Simulation summary

KBe₂B₂O₄(BO₃) [Pmn2₁]
functional: DFT (r2SCAN)
mean Bader charge (K): 0.89 e
mean Bader charge (Be): 1.76 e
mean Bader charge (B): 2.43 e
mean Bader charge (O): -1.67 e

BaSeO₃ [Pnma]
functional: DFT (r2SCAN)
energy above hull: 0.0 meV/atom
cohesive energy: 4.68 eV/atom
density: 5.02 g/cm³

Ba₂FeO₄ [I4/mmm]
functional: r²SCAN+U
electrons per atom (filled shells, Ba 5p): 5.8
band centre from the Fermi level (filled shells, Ba 5p): -11.21 eV
electrons per atom (filled shells, Fe 3d): 5.7
band centre from the Fermi level (filled shells, Fe 3d): -6.13 eV
electrons per atom (filled shells, O 2p): 5.2
band centre from the Fermi level (filled shells, O 2p): -2.40 eV

LaZn₃Si₂ [C2/m]
functional: DFT (r2SCAN)
interband ε2 (0.5 eV): 64
interband ε2 (0.75 eV): 49
interband ε2 (1 eV): 36
interband ε2 (1.25 eV): 34
interband ε2 (1.5 eV): 30
interband ε2 (2 eV): 25

Yb₂ScSbO₆ [P2₁/c]
functional: DFT (r2SCAN)
interband ε2 (3 eV): 0.16
interband ε2 (5 eV): 1.4

YScGa [Pnma]
functional: DFT (r2SCAN)
site moments (Y): 0.25 μB
site moments (Sc): 0.28 μB
site moments (Ga): -0.06 μB

Li₂BaAl₂Ge₂ [R3̄m]
functional: DFT (r2SCAN)
permittivity at 633 nm (ε1): 24
permittivity at 633 nm (ε2): 24

Mn₄ZnAlC₂ [P6̄m2]
functional: DFT (r2SCAN)
electrons per atom (filled shells, Mn 3d): 5.6
band centre from the Fermi level (filled shells, Mn 3d): -2.89 eV
electrons per atom (filled shells, Zn 3d): 10
band centre from the Fermi level (filled shells, Zn 3d): -7.23 eV
electrons per atom (filled shells, Al 3p): 2.4
band centre from the Fermi level (filled shells, Al 3p): -3.85 eV